Calculated properties

* Ni2BeSi2 (P-3m1): DFT-r2SCAN interband ε_2 averaged over 800–2500 nm 14
* Ti4AuAlC2 (P-6m2): DFT-r2SCAN interband ε_2 averaged over 800–2500 nm 36
* WPd6Cu5 (Cmmm): DFT-r2SCAN interband ε_2 averaged over 800–2500 nm 48
* Ta4WMo (P4/mmm): DFT-r2SCAN interband ε_2 averaged over 800–2500 nm 28
* LaNi2Cu (R3m): DFT-r2SCAN interband ε_2 averaged over 800–2500 nm 34
* ThRhSiH (P4/nmm): DFT-r2SCAN interband ε_2 averaged over 800–2500 nm 22
* Ca2Cu4SnSb3 (P-4m2): DFT-r2SCAN interband ε_2 averaged over 800–2500 nm 18
* Y2AuGe (P2_1/m): DFT-r2SCAN interband ε_2 averaged over 800–2500 nm 18
* YScPt2 (Amm2): DFT-r2SCAN interband ε_2 averaged over 800–2500 nm 26
* Sc3RuGaAl2Ge2 (Amm2): DFT-r2SCAN interband ε_2 averaged over 800–2500 nm 20
* Bi2In2Te5 (P-3m1): r2SCAN+rVV10 interband ε_2 averaged over 800–2500 nm 29
* ZrRhGe (P-62m): DFT-r2SCAN interband ε_2 averaged over 800–2500 nm 17
* Hf3GeP2 (Immm): DFT-r2SCAN interband ε_2 averaged over 800–2500 nm 21
* ZrTi2ZnN (P4/mmm): DFT-r2SCAN interband ε_2 averaged over 800–2500 nm 25
* ordered ZrIn0.8Al0.2 (P4/mmm): DFT-r2SCAN interband ε_2 averaged over 800–2500 nm 22
* Sr3Al3Si2 (Cmcm): DFT-r2SCAN interband ε_2 averaged over 800–2500 nm 19